First-principles data

In2AlGaS4 (I-42m) by rMS-RPBEl => formation energy -0.65 eV/atom
cubic Ag2 Al1 F6 Li1 (Fm3̄m) by r2SCAN => formation energy -2.71 eV/atom
tetragonal Ba1 Ge1 Rh1 Si2 (I4mm) by r2SCAN => formation energy -0.57 eV/atom
NaCsTa2S4 (P-3m1) by r2SCAN => formation energy -1.28 eV/atom
trigonal Al1 In1 O6 W1 (P3̄1c) by r²SCAN+D3(BJ) => formation energy -2.47 eV/atom
rhombohedral As1 In1 O3 (R3m) by HSE06 => formation energy -1.43 eV/atom
rhombohedral Al5 As4 In2 P3 (R3m) by LDA => formation energy -0.43 eV/atom
InAl5Sb6 (P3m1) by LAK (remark: doubtful: it includes the strain energy of another functional's geometry) => formation energy -0.22 eV/atom
cubic Ag1 Al1 Ir1 Nb1 (F4̄3m) by r2SCAN => formation energy -0.33 eV/atom
Sc2Se2Te (R-3m) by rVV10 => formation energy -1.46 eV/atom
Mg3ZnCd2Cl6 (C2/m) by LAK (remark: doubtful: it includes the strain energy of another functional's geometry) => formation energy -1.52 eV/atom
tetragonal Cu8 Mn1 (I4/mmm) by r²SCAN+rVV10 (remark: not the ground state) => formation energy 0.00 eV/atom
MgZn3Se3Te (Cm) by MACE-MPA-0 (machine-learned potential) => formation energy -0.77 eV/atom
tetragonal Co1 Ti5 (P4/mmm) by revTPSS (remark: doubtful: it includes the strain energy of another functional's geometry) => formation energy -0.12 eV/atom
trigonal Al1 C2 Mo1 Nb2 (P3m1) by HSE06 (remark: doubtful: it includes the strain energy of another functional's geometry) => formation energy -0.47 eV/atom
RbNa2Bi (Fm-3m) by BEEF-vdW => formation energy -0.35 eV/atom